Calculated properties

intermetallic Sc2TiGa9 (#123), Si substitutional on Ga (site 4 of 4), 1 in 18 / DFT-r2SCAN / substitution energy: 0.63 eV
cobalt nickel selenide CoNi2Se4 (#12), (001) face, 15.9 Å film / DFT-r2SCAN / density of states N(E) averaged over approximately EF ± 0.2 eV: 0.711 states/eV per atom
intermetallic TiBi (#129) / SCAN+rVV10 / formation energy: -0.24 eV per atom
ZrIBr2 (#63) / r2SCAN+D3(BJ)+SOC / density of states N(E) averaged over approximately EF ± 0.4 eV: 0.514 states/eV per atom
titanium silicide Ti2Si3 (#69), As substitutional on Si (site 1 of 2), 1 in 18 / BEEF-vdW / substitution energy: 0.19 eV
ordered Hg0.5Zn0.5S (#8) / Stillinger-Weber (force field) / mean atomic volume: 22.3 A^3/atom
scandium copper telluride Sc6CuTe2 (#189), I substitutional on Te, 1 in 6 / mBEEF / density of states N(E) averaged over approximately EF ± 0.4 eV: 0.968 states/eV per atom
In3AsS3 (#8), (010) face, 10.1 Å film / rMS-RPBEl / electron affinity χ: 4.22 eV
ordered ScTe0.25Se0.75 (#47), neutral Se-site vacancy (site 1 of 2), 32-atom cell / DFT-r2SCAN / average outward breathing displacement of the defect's nearest neighbours: -0.181 Å / maximum change in position of a host atom: 0.258 Å
potassium sodium phosphide KNa2P (#225), (110) face, 12.7 Å film / LDA (VWN) (remark: doubtful: it includes the strain energy of another functional's geometry) / surface energy σ: 0.50 J m⁻²
TiP2S6 (#146) / PET-MAD-S 1.6+D3(BJ) (machine-learned potential) / elastic modulus C44: 7.20 GPa / ν (Hill average): 0.225
VNiGa (P-6m2) / DFT-PBEsol / lowest Γ-point phonon frequency excluding acoustic modes (imaginary reported as negative): 71.78 1/cm
intermetallic Mg2ZnGa9 (#123), neutral H in an interstitial position, 24-atom cell / DFT-r2SCAN / maximum change in position of a host atom: 0.415 Å
wurtzite-stannite Cu2HgGeS4 (#31), Sn substitutional on Ge, 1 in 4 / vdW-DF (remark: doubtful: it includes the strain energy of another functional's geometry) / substitution energy: -0.04 eV
Ba2TiOF6 (#9) / DD-RSH-CAM / calculated widest DOS gap near the Fermi level EF: 8.383 eV / calculated E_gap (HOMO-LUMO): 8.383 eV
intermetallic Mg3Sc2Ru (#123), Cd substitutional on Mg (next to 12 Mg), 1 in 27 / DFT-HSE06 / substitution energy: -0.26 eV